Calculations on Ge2SnSiO8 in P1 (1/1 superlattice) with DFT (PBEsol) yield a density ρ of 3.821 g/cm³, an average nearest-neighbor distance of 1.731 Å, an a of 4.933 Å, a b-axis length of 5.012 Å, a unit cell dimension c of 7.382 Å and a mean nearest-neighbour (NN) distance of silicon for a coordination number of 4 of 1.643 Å.
Calculations on NbTaLiNaO6 in R3 (1/1 superlattice) with DFT (r2SCAN) yield a calculated band gap Eg of 3.7 eV.
With DFT (PBE), we obtain for MnZnSe2 in P3m1 a maximum atom-resolved spin moment of 4.347 Bohr magnetons.
With DFT (PBEsol), we obtain for Cu2NiIr in P3m1 a calculated band gap Eg of 0.0 eV.
With DFT (PBEsol), we obtain for SnInAg2 in P2/m (1/1 superlattice) a mean nearest-neighbour (NN) distance of indium for a coordination number of 12 of 3.093 Å and a mean nearest-neighbour (NN) distance of tin for a coordination number of 12 of 3.093 Å.
With SevenNet-0 (machine-learned potential), we obtain for AlSc2N3 in I4/mmm a mean atomic volume of 11 Å³/atom.
Calculations on Sc2TaVAl2As2 in Pm (1 + 1 superlattice) with DFT (PBEsol) yield a near-Fermi-level density of states (DOS, window half-width ≈ 0.4 eV) of 0.477 states/eV per atom.
Calculations on Pb4Zn in Ccce with DFT (PBEsol) yield a density ρ of 10.60 g/cm³, an average nearest-neighbor distance of 2.916 Å, an a of 6.839 Å, a b-axis length of 11.92 Å, a unit cell dimension c of 6.871 Å and a mean nearest-neighbour (NN) distance of zinc for a coordination number of 8 of 2.956 Å.
Calculations on ordered Cd0.5Hg0.5As2 in F222 (1/1 superlattice) with DFT (r2SCAN) yield a mean nearest-neighbour (NN) distance of mercury for a coordination number of 4 of 2.739 Å.
Calculations on InAlGa2Sb4 in Pmm2 (1/1 superlattice) with DFT (PBE) yield a mean nearest-neighbour (NN) distance of indium for a coordination number of 4 of 2.841 Å.
Calculations on bct Sn in I4/mmm with DFT (LDA) yield a near-Fermi-level density of states (DOS, window half-width ≈ 0.4 eV) of 0.545 states/eV per atom, a ħω_p (directional average) of 10.66 eV, an intraband plasma frequency ωp (E ∥ ab) of 10.78 eV, a bare c-axis plasma frequency ωp,c of 10.43 eV, an orientationally averaged ρλ figure of merit of 6.510 10⁻¹⁶ Ω m² and an in-plane ρ0 × λ (⊥ c) of 6.334 10⁻¹⁶ Ω m².
With PET-OMat-S (machine-learned potential), we obtain for Ag2Ga2SeSTe2 in P3m1 (2 + 2 superlattice) a heat of formation of -0.1 eV per atom.
Calculations on Pb2Sn2Se2TeS in P4/mmm (1/1 superlattice) with DFT (PBEsol) (remark: doubtful: it includes the strain energy of another functional's geometry) yield a heat of formation of -0.4 eV per atom.
With MACE-MPA-0 (machine-learned potential), we obtain for ScVAl2Sb2 in F222 a heat of formation of -0.1 eV per atom.
Calculations on a sheet of WTe2 (two layers, parallel, Te over Te) with rev-vdW-DF2 yield an ionization potential (IP) of 4.9 eV.
Calculations on FeCoPt4Ni2 in Pmmm (2 + 2 superlattice) with DFT (PBEsol) yield a heat of formation of -0.1 eV per atom.
With DFT (PBEsol), we obtain for CaPbCl4 in R-3m (1 + 1 superlattice) a density ρ of 4.151 g/cm³, an average nearest-neighbor distance of 2.885 Å, an a of 4.807 Å, a unit cell dimension c of 23.33 Å, a mean nearest-neighbour (NN) distance of calcium for a coordination number of 8 of 2.896 Å and a mean nearest-neighbour (NN) distance of lead for a coordination number of 8 of 2.975 Å.
With DFT (LDA), we obtain for a 2D sheet of InTe (two stacked monolayers, same orientation, tellurium over hollow sites) a calculated minimum direct band gap of 0.950 eV.
With DFT (r2SCAN), we obtain for AlIn2As2Sb in P3m1 a calculated band gap Eg of 0.3 eV.
With DFT (PBE), we obtain for Al4GaInP2As4 in Pmm2 (2/2 superlattice) a heat of formation of -0.4 eV per atom.
With PW91, we obtain for CoNiAgCuSn4 in Pm (2 + 2 superlattice) (remark: doubtful: the k-mesh, or the interpolation on it, may be too coarse) a near-Fermi-level density of states (DOS, window half-width ≈ 0.4 eV) of 0.501 states/eV per atom.
Calculations on LiAsSe2 in Cm with AM05 yield an electron band mass of 0.09 m_e.
With MS2, we obtain for CoNiSi4 in R-3m a near-Fermi-level density of states (DOS, window half-width ≈ 0.4 eV) of 0.175 states/eV per atom.
Calculations on a 2D sheet of BiSbTe3 (2L, θ = 180°, Te aligned over a deeper Te atom) with PET-OMAD-S+D3(BJ) (machine-learned potential) yield a bilayer binding energy of 0.689 J/m².
With r2SCAN+rVV10, we obtain for a 2D sheet of FeBr2 (2L, parallel orientation, Br eclipsing Br) a work function Φ of 5.3 eV.
With HSEsol, we obtain for a sheet of MgCl2 (two layers, parallel, Cl over Mg) a calculated minimum direct band gap of 7.228 eV.
Calculations on zinc blende MgO with DFT (PBEsol) yield a density ρ of 2.786 g/cm³, an average nearest-neighbor distance of 1.983 Å, an a of 4.580 Å and a mean nearest-neighbour (NN) distance of magnesium for a coordination number of 4 of 1.983 Å. In the lab, MgO (Fm-3m) shows a density of 3.58 g/cm³ (Irtran 5).
Calculations on a 2D sheet of HfSe2 (double layer, interlayer rotation 180°, Se–Se eclipsed across the interface) with DFT (r2SCAN) yield an ionization potential (IP) of 5.8 eV.
With DFT (PBEsol), we obtain for Al2GaIn3As6 in P-4m2 a density ρ of 5.003 g/cm³, an average nearest-neighbor distance of 2.512 Å, an a of 4.157 Å, a unit cell dimension c of 17.63 Å and a mean nearest-neighbour (NN) distance of arsenic for a coordination number of 4 of 2.547 Å.
Calculations on Zn2MgCdSe4 in P-42m with DFT (PBE) yield an a of 5.891 Å, a unit cell dimension c of 5.968 Å, a density ρ of 4.678 g/cm³, an average nearest-neighbor distance of 2.533 Å and a mean nearest-neighbour (NN) distance of selenium for a coordination number of 4 of 2.564 Å.
Calculations on Al2Tl2SSe3 in P3m1 with PET-OMAD-S+D3(BJ) (machine-learned potential) yield a mean atomic volume of 25 Å³/atom.
With DFT (LDA), we obtain for a 2D sheet of NbSe2 (bilayer, 180° twist, Se above a hollow site) a calculated band gap Eg of 0.0 eV.